Compound & Symmetry & Case & Method & E$_{vac}$ − E$_{VBM}$ [eV] \\
\hline
InSe$_2$ & - & sheet & DFT (LDA) & 5.6 \\
(010)-oriented Sr$_2$Bi$_2$O$_2$Te$_3$ surface & C2/m & 8.5 Å thick & WC & 4.2 \\